La$_2$InO$_2$ in I4/mmm was studied in HSE, where its sizes of the largest moments within atomic spheres (In) equals 0.51 μB.

Within r²SCAN, Ta$_4$Nb$_5$V in P4/mmm is found to have a shear modulus of 44.5 GPa, a Young's modulus of 123 GPa, a Poisson ratio of 0.38, a density of 11.6 g/cm³, a hydrostatic bulk modulus of 175 GPa and a universal anisotropy index of 0.15.

Within r²SCAN, Ni$_6$B$_2$As in Immm is found to have an absorption of a small sphere in water (400 to 700 nm) of 20 μm²/μm³ and an absorption of a small sphere in water (700 to 1350 nm) of 5.4 μm²/μm³.

CaPd2SiAs in I4mm was studied in r²SCAN, where its electrons per atom (filled shells, Pd 4d) equals 9.3, its band centre from the Fermi level (filled shells, Pd 4d) equals -3.58 eV, its electrons per atom (filled shells, Si 3p) equals 3.0, its band centre from the Fermi level (filled shells, Si 3p) equals -3.83 eV, its electrons per atom (filled shells, As 4s) equals 1.6 and its band centre from the Fermi level (filled shells, As 4s) equals -11.61 eV.

Within r2SCAN+rVV10, RbNaAl₂Cl₈ in R3̄, no. 148 is found to have a mean electron effective mass of 0.43 electron masses.

SrPt$_4$Bi$_{12}$ in Im-3 was studied in r2SCAN+rVV10, where its mean Bader charge (Sr) equals 1.39 e, its mean Bader charge (Pt) equals -0.89 e and its mean Bader charge (Bi) equals 0.18 e.

GdAg$_2$O$_4$ in C2/c was studied in r²SCAN, where its electron mass (at 3° from c) equals 1.8 m_e, its electron mass (at 3° from the normal to the bc plane) equals 3.3 m_e and its electron mass (along b) equals 3.8 m_e.

Within r²SCAN, V$_2$WIr$_3$ in P4/mmm is found to have a bulk modulus of 315 GPa.

YRh$_2$Si in Cmcm was studied in r²SCAN, where its mean Bader charge (Y) equals 1.81 e, its mean Bader charge (Rh) equals -1.28 e and its mean Bader charge (Si) equals 0.76 e.

CoNiB in Fmmm was studied in r²SCAN, where its elastic constant (C44) equals 110 GPa, its elastic constant (C55) equals 123 GPa and its elastic constant (C66) equals 127 GPa.

Cs2Te2O5 in Pbca was studied in r²SCAN, where its electrons per atom (filled shells, O 2p) equals 5.1 and its band centre from the valence band top (filled shells, O 2p) equals -2.24 eV.

Within r²SCAN, Sr2PtSi3 in Fmmm is found to have a volume of 23 Å³ per atom.